AuH6LiRb2 in I4/mmm / DFT-PBEsol / conduction-band effective mass: 0.85 m_0
YTeS in Cm / DFT-PBEsol (remark: doubtful) / conduction-band effective mass: 0.36 m_0
BeCdPb2S4 in P3m1 / DFT-PBEsol / conduction-band effective mass: 0.92 m_0
AsF3 in P63/mmc / DFT (LDA) / conduction-band effective mass: 2.39 m_0
PtN2 in Pa-3, -1.6% biaxial strain in the (001) plane / HISS / conduction-band effective mass: 0.61 m_0
beta-CCuNS in R3m, uniaxial [11-20] strain of +1.6%, laterally clamped / GLLB-SC / conduction-band effective mass: 0.54 m_0
phenacite-type Ge3N4 / MS0 / conduction-band effective mass: 0.24 m_0
C4H7BrINTe2 in Cc / DFT-HSE06 (remark: doubtful) / conduction-band effective mass: 3.99 m_0
Br4Rb2S in I4/mmm / DFT (LDA) / conduction-band effective mass: 0.70 m_0
Li2SnBr6 in P-31m / DFT (LDA) / conduction-band effective mass: 0.40 m_0
C4H12F4O2Te2Sn2 in P-1 / vdW-DF3-opt1 / conduction-band effective mass: 0.93 m_0
H6K2Pd in Fm-3m / SOGGA / conduction-band effective mass: 0.58 m_0
HgPb4S5 in I4 / WC / conduction-band effective mass: 0.22 m_0
C6H3Cl2NO2 in P21/m, at a pressure of 2 GPa / HSE06+D3(BJ) (remark: doubtful: the result may have an error that comes from the set-up or the analysis) / conduction-band effective mass: 2.78 m_0
BiTlF6 in Fm-3m, -2.4% uniaxial strain along [001] / DFT-PBEsol / conduction-band effective mass: 0.40 m_0
CdPbSe2 in Pmmn / DFT (LDA) (remark: doubtful: the gap is so narrow that the bands may be inverted) / conduction-band effective mass: 0.25 m_0